Calculated properties

formula, space group, theory, mean electron effective mass [electron masses]
In2Ga2SSe3, R3m, HSE06+D3(BJ), 0.17
Cs₂Na₂MgZnO₄, C2, rev-vdW-DF2+U, 0.32